| compound | space group | system | theory | remark | specific surface energy [J/m2] |
|---|---|---|---|---|---|
| Ti$_2$Ni$_3$Si$_4$(110) surface | Cmce | thickness t = 7.0 Å | DFT-HSE06 | doubtful: it includes the strain energy of another functional's geometry | 2.00 |
| Hf$_4$ZrC$_5$(001) surface | I4/m | thickness t = 9.2 Å | DFT-HSE06 | doubtful: it includes the strain energy of another functional's geometry | 1.86 |
| In$_2$AlP$_3$(010) surface | Cmc2$_1$ | thickness t = 10.5 Å | DFT-HSE06 | - | 0.62 |
| Ir$_2$Ni$_5$Ga(110) surface | Fmmm | thickness t = 4.2 Å | DFT-PBEsol | - | 2.18 |
| YIr2P2 | P4/nmm | (100) surface, 4.1 Å film | PET-MAD-S 1.6 (machine-learned potential) | - | 1.33 |
| LaNi$_2$Si$_2$(100) surface | P4/nmm | thickness t = 8.1 Å | DFT-HSE06 | doubtful: it includes the strain energy of another functional's geometry | 1.40 |
| NbRh$_2$Zn(100) surface | I4/mmm | thickness t = 6.1 Å | DFT-r2SCAN | - | 2.46 |
| Bi2S3 | R-3c | (0001) surface, 6.2 Å film | vdW-DF3-opt2 | doubtful: it includes the strain energy of another functional's geometry | 0.45 |
| TlMnAsI$_6$(11-20) surface | P312 | thickness t = 3.7 Å | GAM | doubtful: it includes the strain energy of another functional's geometry | 0.02 |
| FeCoNi(001) surface | Pnma | thickness t = 7.4 Å | HISS | doubtful: it includes the strain energy of another functional's geometry | 1.46 |
| Pt$_6$Ni$_5$Al(100) surface | C2/m | thickness t = 19.4 Å | DFT-PBEsol | - | 1.94 |
| CaRuBN(100) surface | P4/nmm | thickness t = 7.1 Å | optB86b-vdW | doubtful: it includes the strain energy of another functional's geometry | 1.92 |
| Hf$_6$MoAl(100) surface | I4/mmm | thickness t = 11.3 Å | DFT-r2SCAN | - | 1.87 |
| SrLa$_2$SnO$_6$(001) surface | P2$_1$/c | thickness t = 12.0 Å | DFT-HSE06 | - | 0.85 |
| CaRuCuSi$_2$(100) surface | I-4m2 | thickness t = 8.0 Å | HSE03 | doubtful: it includes the strain energy of another functional's geometry | 1.45 |
| MnFe$_3$Ni$_2$(110) surface | P4mm | thickness t = 8.0 Å | MEAM (force field) | - | 1.89 |